[optB88-vdW//rev-vdW-DF2] the reaction CH2C(O)O* → CH2CO* + O* on Cu(111) (remark: not checked against measurements): reaction energy (each species adsorbed separately) = 1.01 eV
[r2SCAN+rVV10] polar orthorhombic HfO₂ (space group Pca2₁), (111) film, +2% biaxial strain, lowest-barrier unconstrained switching path found, 32 f.u. (remark: not checked against measurements; the saddle is unconfirmed; may be too low): switching barrier = 26.7 meV per formula unit
[ωB97M-V//ωB97X-D3(BJ)] gas-phase dissociation TaF5(PH3)⁻ → TaF4(PH3)⁻ (as loosely held pieces) + F (remark: not checked against measurements): dissociation energy at 0 K = 5.32 eV
[LC-ωPBE-D3(BJ)/SMD//B3LYP-D4] the aqueous cleavage of the Si-H bond of Si(OSiH3)(SiH3)(OH)-H (a cluster model of silicon with oxygen) by HF, 3 further explicit waters, etchant at 1 mol/L, associative path (remark: this method missed its lab check): Gibbs energy of the reactant complex relative to the separated reactants (25 °C) = 19.7 kJ/mol, Gibbs energy of the first transition state relative to the separated reactants (Si-F forms and 3 H transfers, 25 °C) = 57.1 kJ/mol, Gibbs energy of the intermediate relative to the separated reactants (adduct, 25 °C) = 21.8 kJ/mol, Gibbs energy of the second transition state relative to the separated reactants (Si-H breaks and 3 H transfers, 25 °C) = 74.2 kJ/mol, Gibbs energy of the product complex relative to the separated reactants (25 °C) = -81.6 kJ/mol
[RPBE//rev-vdW-DF2] D022 titanium trialuminide: harmonic enthalpy of formation at 298 K = -0.387 eV/atom
[r2SCAN with semicore states] amorphous In-Ga oxide (In:Ga = 1:1), Ga atom (bonded to 4 O at 1.78 to 1.92 Å), defect-free, quenched sample 1 (remark: such values missed their lab check; a learned potential made the glass): quadrupole coupling C_Q of ⁷¹Ga = -26.6 MHz
[LDA] rutile-structured TiO₂ with 1 beryllium substituted for titanium and 1 missing oxygen atom per 16 formula units, energetically most favorable arrangement found, no external stress, P1 space group, axes of the rutile parent cell with a ≤ b, single-domain fixed-cell response at 0 K (remark: the same calculation in r2SCAN+rVV10 missed its lab check; the rutile cell is partly reconstructed; the rutile cell can't hold a distortion that may lower it; the cell is polar, so this may be a frozen ferroelectric's response; undoped rutile TiO2 comes out much too soft): lowest principal static permittivity = 65.7, middle principal static permittivity = 92.6, highest principal static permittivity = 170
[harmonic transition-state theory on rev-vdW-DF2] dissociation of adsorbed SiF₂I into adsorbed SiF₂ and adsorbed I on the Si-terminated (021) surface of C49-TiSi₂ (indexed with a < c < b) (remark: this method missed its lab check on barriers; the surface itself rearranges; an earlier saddle may be higher): log10 of the backward rate constant in s⁻¹ (300 °C, per site at unit coverages) = 5.8
[transition-state theory on r2SCAN-D4//PBE0-D3(BJ)] gas-phase reaction Al(NMe2)3 + H2S → Al(NMe2)2(SH) + HNMe2 (remark: not checked against measurements; the reactants first form a complex; the barrier from the reactants' complex may be much higher): log10 of the rate per molecule in s⁻¹ under 100 Pa of the co-reactant (200 °C) = 5.2, log10 of the rate per molecule in s⁻¹ under 100 Pa of the co-reactant (300 °C) = 4.7, log10 of the rate per molecule in s⁻¹ under 100 Pa of the co-reactant (400 °C) = 4.4
[LC-ωPBE-D3(BJ)/SMD//B3LYP-D4] aqueous reaction H10N6Si4 (SMILES N1[SiH]2N[SiH]3N[SiH]1N[SiH](N2)N3) + H2O → H12N6OSi4 (SMILES N[SiH]1N[SiH]2N[SiH](O)N[SiH](N1)N2), 1 M undissociated species in pure water, implicit solvent only (remark: checked against only a few measurements): Gibbs energy of reaction at 25 °C = -84.5 kJ/mol
[r2SCAN] diffusion of hydrogen along a Σ7 (321)[1̄11] symmetrical tilt grain boundary in face-centered cubic rhodium (remark: this method missed its lab check): migration barrier of the interstitial H (along [-111]) = 0.14 eV, migration barrier of the interstitial H (along [1-45]) = 0.25 eV
[r2SCAN + spin-orbit coupling + Boltzmann transport] Al₃Zr₄ (P6/mmm) (remark: the same calculation in r2SCAN missed its lab check): phonon-limited resistivity at 373 K (along a) = 38.8 μΩ cm, phonon-limited resistivity at 373 K (along c) = 19.4 μΩ cm, phonon-limited resistivity at 373 K (averaged over directions) = 29.1 μΩ cm
[r2SCAN] InGaZnO₄ in a low-density amorphous state at 5.24 g/cm³, O atom (bonded to 2 In and 1 Ga; 3.48 Å from the defect) at interstitial H (charge -1; as H on metal; nearest metals Zn at 1.6 Å, Zn at 1.7 Å, Ga at 3.0 Å, In at 3.1 Å and Zn at 3.1 Å) (remark: such values missed their lab check; a learned potential made the glass; usually not the lowest form at this charge; includes a lasting rearrangement of the glass): quadrupole coupling C_Q of ¹⁷O = 4.82 MHz, field-gradient asymmetry η = 0.55
[LC-ωPBE-D3(BJ)/SMD//B3LYP-D4] Ge–O bond cleavage in Ge(OH)F₂-OGe(OH)₃ (a cluster model of GeO₂) by HCl in aqueous solution, extra explicit H2O: 3, etchant: 1 mol/L, preassociated, mechanism: associative (remark: this method missed its lab check): Gibbs energy of the reactant complex relative to the separated reactants (25 °C) = 8.9 kJ/mol, Gibbs energy of the first transition state relative to the separated reactants (Ge-Cl forms, 25 °C) = 18.4 kJ/mol, Gibbs energy of the first intermediate relative to the separated reactants (adduct, 25 °C) = -11.9 kJ/mol, Gibbs energy of the second transition state relative to the separated reactants (Ge-O forms and H transfer, 25 °C) = 15.3 kJ/mol, Gibbs energy of the second intermediate relative to the separated reactants (adduct, 25 °C) = -6.3 kJ/mol, Gibbs energy of the third transition state relative to the separated reactants (2 H transfers, 25 °C) = 9.0 kJ/mol
[r2SCAN] Si at the bcc Mo Σ13 (510)[001] symmetric tilt boundary, substitutional at a Mo site 1.3 Å from the GB plane, one solute per 0.76 nm² (remark: this method missed its lab check): segregation energy from a substitutional site in bulk Mo (negative if bound) = -1.05 eV
[r2SCAN+rVV10] Ge(100)-(2×1), with one H on each dimer atom, band of the Ge-H stretch of GeH bonded to three Ge (one mode per cell) at the reacting site before the step Ge-H* + SiMe3(NMe2) → Ge-SiMe3* + HNMe2, 1.3 nm² cell: harmonic wavenumber = 2057 cm-1, anharmonic wavenumber (Morse estimate) = 1976 cm-1, harmonic wavenumber with D in place of H = 1464 cm-1
[scalar-relativistic r2SCAN] isolated neutral Cs–Lu atom pair, unrestricted formalism, lowest electronic state obtained: net number of unpaired spins (2.4 Å apart) = 2, net number of unpaired spins (2.6 Å apart) = 2, net number of unpaired spins (2.8 Å apart) = 2, net number of unpaired spins (3 Å apart) = 2, net number of unpaired spins (3.25 Å apart) = 2
[PBEsol + non-self-consistent spin-orbit coupling on rescaled r2SCAN geometries] columbium (Nb) (Im3̄m), free-standing [111] NW (diameter 0.99 nm), periodic cell containing 12 atoms (remark: the relaxation wasn't fully converged; functionals differ widely on its moments): density of states at the Fermi level = 1.56 states/(eV atom)
[r2SCAN on HSE06 geometries] 4H-carborundum, Si-site As complexed with C-site N, 4H polytype, charge +1, spin 1/2, on the hexagonal site of C and the quasi-cubic site of Si, about Cs symmetry, nucleus: As with 3 C at 1.92 Å, part of the defect and with the most spin: quadrupole coupling eQVzz/h of ⁷⁵As = -33.4 MHz, net spin on the atom (in its Voronoi cell) = 0.382 electrons
[r2SCAN+rVV10] amorphous phase of Al₂SiO₅, one Ar atom, saddle point at the diffusion bottleneck in one simulation cell, ring of 3 Al + 3 Si + 6 O, center 1.62 Å from the nearest unperturbed host atom, closest contact d(Ar–O) = 2.43 Å (remark: a learned potential made the glass; bonds of the glass change): Bader charge of Ar = -0.04 e, largest displacement of an atom of the glass = 0.84 Å, strain energy of the glass = 1.07 eV, strain energy that stays once the gas is removed = 0.17 eV
[DD-RSH-CAM] rutile germanium(IV) oxide (P4₂/mnm), Ge-site Si: zero phonon line (electron capture at charge +1) = 4.18 eV, relaxation energy (electron capture at charge +1) = 1.51 eV, mean phonon energy (electron capture at charge +1) = 68 meV, lower bound on the Huang Rhys factor (electron capture at charge +1) = 22.0, classical barrier to nonradiative capture (electron capture at charge +1) = 1.19 eV, emission peak if radiative (electron capture at charge +1) = 2.67 eV
[r2SCAN on r2SCAN+rVV10 geometries] amorphous phase of SiO₂, reaction Si-O + H2O → Si-OH + H-O of one molecule with one Si-O bond, at the bond site of the lowest-energy saddle point identified (remark: barely checked against measurements; a learned potential made the glass; probably about 0.2 eV too low, to judge by coupled cluster on molecules; the attacked bond doesn't fully break): activation barrier (from the molecule's lowest state beside the bond) = 0.79 eV
[r2SCAN] Au3Cd (Pm-3m) (remark: not checked against measurements): electron-phonon coupling constant λ = 0.370, transport electron-phonon coupling constant λ_tr = 0.408, logarithmic average phonon energy ω_log = 7.12 meV
[rev-vdW-DF2] clean Au(111) single-crystal surface, ordered monolayer of the phosphonic acid C8H19O3P (R-PO(OH)2 → RPO3* + H2, R = octyl), packing density 3.92 molecules/nm², 2 per supercell (remark: this kind of calculation missed its lab check; such tilts were far too large; without the herringbone reconstruction): mean tilt of the tails from the surface normal = 45 degrees
[B2GP-PLYP-D3(BJ)//ωB97X-D3(BJ)] the gas-phase dissociative ionization e⁻ + TaO(OMe) → TaO + OCH3⁺ (rearranged) + 2 e⁻ (remark: not checked against measurements): thermochemical threshold energy at 0 K = 11.79 eV
[r2SCAN] In-Ga-Zn oxide (amorphous, 1:1:2 metal atomic ratio), In atom (bonded to 6 O; 2.83 Å from the defect) at interstitial H (charge +1; as a hydroxyl; nearest metals Zn at 2.3 Å, Zn at 2.6 Å, Zn at 2.6 Å, In at 2.7 Å and In at 2.8 Å) (remark: not checked against measurements; a learned potential made the glass; without the cell's charged background, about 0.2 eV higher per unit of positive charge; with the core hole its sign may differ): initial-state In 1s binding-energy shift (relative to its element's mean in the defect-free film) = -0.24 eV, initial-state In 1s binding-energy shift (relative to the same atom without the defect) = -0.09 eV
[PBEsol] uncovered (0001) face of ruthenium, band of the Mo-F stretch of F bonded to Mo and Ru (mixed with the skeletal bend at Ru bonded to F, Mo and 9 Ru; one mode per cell) at the reacting site after the step MoF6 → MoF5* + F*, lateral cell size 1.0 nm² (remark: such values missed their lab check in r2SCAN+rVV10; the product may have lower forms): harmonic wavenumber = 501 cm-1
[transition-state theory with Eckart tunneling on PBE0-D3(BJ)//ωB97X-D3(BJ)] the gas-phase oxidative addition Pt(CH3)2 + N2H4 → Pt(CH3)2(NH2)2 (remark: the same calculation in ωB97M-V missed its lab check on rates; spin-contaminated; may be far slower at low pressure): log10 of the rate constant in cm³ molecule⁻¹ s⁻¹ (100 °C, high-pressure limit) = -22.1, log10 of the rate constant in cm³ molecule⁻¹ s⁻¹ (200 °C, high-pressure limit) = -20.5, log10 of the rate constant in cm³ molecule⁻¹ s⁻¹ (300 °C, high-pressure limit) = -19.3, log10 of the rate constant in cm³ molecule⁻¹ s⁻¹ (400 °C, high-pressure limit) = -18.5
[optB88-vdW//rev-vdW-DF2] TaF₅* + AlI₂* → TaF₄* + AlFI₂* step on the (110) surface of Al₃Ta with Al termination (remark: the same calculation in rev-vdW-DF2 missed its lab check): activation barrier from the separately adsorbed reactants = 0.10 eV
[r2SCAN] Ga₂O₃ (amorphous), O atom (bonded to 3 Ga; 2.99 Å from the defect) at an O vacancy (charge +2; the missing O was bonded to 3 Ga; nearest metals Ga at 2.1 Å, Ga at 2.1 Å, Ga at 2.3 Å, Ga at 2.7 Å and Ga at 3.1 Å) (remark: not checked against measurements; a learned potential made the glass; without the cell's charged background, about 0.2 eV higher per unit of positive charge; with the core hole its sign may differ): initial-state O 1s binding-energy shift (relative to its element's mean in the defect-free film) = -0.23 eV, initial-state O 1s binding-energy shift (relative to the same atom without the defect) = 0.12 eV
[PBEsol on r2SCAN+rVV10 geometries] beryllium-doped TiO₂ anatase (1 Be in place of titanium and 1 vacant oxygen site in 8 formula units), most stable of the configurations tested, unstressed, P1 space group, axes in the ideal anatase setting with a ≤ b (remark: this method missed its lab check): optical permittivity along a = 5.88, optical permittivity along b = 5.30, optical permittivity along c = 5.47
[transition-state theory on optB88-vdW//r2SCAN+rVV10] clean TiN(100), reaction RuO4 → RuO4* (between the inhibitors) at a full inhibitor layer of acetylacetone (enol) (bound by Hacac → C5H7O2* + ½ H2; 3.4 per nm²), A = 1.78 nm², P = 10 Pa (remark: not checked against measurements; each molecule is taken to wait as the bound ion; from a constrained structure, not a true saddle; the top may be a constrained point on the way into the layer; with estimated vibrations): log10 of the reaction probability per collision (250 °C) = -0.2